We ran DFT-r2SCAN on AcBiTe (Pnma) and found that its computed energy gap is 0.7 eV.
When ilmenite CdSnO3 (R-3) is calculated with r2SCAN with independent particles and r2SCAN's gap, at long wavelengths, the static birefringence Δn (IPA) is 0.032 and the index of refraction n(λ → ∞) at the independent-particle level is 2.08.
We ran a constant relaxation time in r2SCAN with spin-orbit coupling on CaAuBi (P63mc, no. 186) and found that its thermopower of the undoped material at 300 K is -8 uV/K, its thermopower at 300 K for electron doping of 10²⁰ cm⁻³ within the constant scattering time approximation is -33 uV/K and its Seebeck coefficient at 300 K and a hole concentration of 10²⁰ cm⁻³ in the constant relaxation time approximation is 10 uV/K.
When PdPt7 (Fm-3m, no. 225) is calculated with DFT-PBEsol, the electron-phonon-coupling-weighted log-average phonon energy is 11.3 meV, the defect-free London length λ_L is 30 nm, the superconducting coherence length in the clean limit is 637 nm and the product λ⟨ω²⟩ of EPC constant and mean square phonon frequency is 83 meV².
When LiSrGaN2 (P2/m, no. 10) is calculated with r2SCAN+rVV10, the effective hole mass m_h* along the direction of largest mass is 15.09 m_e, the separation ΔE between the top valence band and the next lower band at the hole band edge is 0.26 eV, the minimum energy separation to the next conduction band for states near the CBM is 1.30 eV, the smallest energy separation to the next band among states near the valence band maximum is 0.17 eV, the abs(E_c↑ − E_c↓) is 0.00 eV and the absolute VBM offset between spin channels is 0.00 eV.
When Lu2ZrSb2 (P4/nmm, no. 129) is calculated with r2SCAN+rVV10, the current spin polarization P (majority minus minority) is 0.0 %, the rms Fermi velocity is 5.09 10⁵ m/s, the minimum plasma energy ħω_p over all directions is 1.56 eV, the ρλ is 25.1 10⁻¹⁶ Ω m², the (ρλ)_min (best transport axis) is 18.4 10⁻¹⁶ Ω m² and the resistivity scaling figure of merit ρ_0 × λ (worst axis) is 93.3 10⁻¹⁶ Ω m².
When SnRuSe (Pmn21, no. 31) (element: Sn) is calculated with PBEsol, harmonic, the DFT-PBEsol per-axis ⟨u²⟩^(1/2) of Sn at T = 298 K is 0.072 Å.
We ran DFT-r2SCAN on RbSn2(PO4)3 (R-3c, no. 167) and found that its enthalpy of formation is -2.3 eV/atom.
We ran DFT-r2SCAN on Be7SiN6 (Cm) and found that its computed smallest direct band-gap energy E_g,dir is 5.24 eV.
We ran DFT-r2SCAN on hexagonal perovskite BaLa4Ti4O15 and found that its crystal density is 6.27 g/cc, its signed distance to the hull of all other phases (positive above) is 20 meV per atom and its cohesive energy E_c is 6.88 eV/atom.
When CuIrO2 (R-3m, no. 166) is calculated with DFT-r2SCAN, the crystal density is 9.78 g/cc, the signed distance to the hull of all other phases (positive above) is 174 meV per atom and the cohesive energy E_c is 4.74 eV/atom.
We ran r2SCAN+D4 on lutetium iodide (P63/mmc, no. 194) and found that its electron DOS mass is 1.07 m_e, its minimum energy separation to the next conduction band for states near the CBM is 0.12 eV, its minimum directional electron effective mass is 0.28 m_e, its electron effective mass in the heaviest direction is 2.48 m_e, its interband spacing to the next-higher band at the electron band edge is 0.27 eV and its hole density-of-states effective mass is 2.51 m_e.